DFT results

compound; case; functional; remark; log10 of the site-normalised net rate (s⁻¹) at 150 °C, parallel reactions not considered; log10 of the site-normalised net rate (s⁻¹) at 250 °C, parallel reactions not considered; log10 of the site-normalised net rate (s⁻¹) at 350 °C, parallel reactions not considered
clean amorphous HfO2; "reaction [C6H7N]* + HfCl4 → [C6H7N]·HfCl4* at a full inhibitor layer of aniline (bound by aniline → C6H6N* + H*; 1.7 per nm²), A = 1.19 nm², P = 10 Pa"; transition-state theory on optB88-vdW//r²SCAN+rVV10; "not checked against measurements; an unconfirmed saddle; one patch of a glass that a learned potential made; the product can fall back, so it assumes a further step that takes 1 s; with estimated vibrations"; -6.8; -5.5; -4.6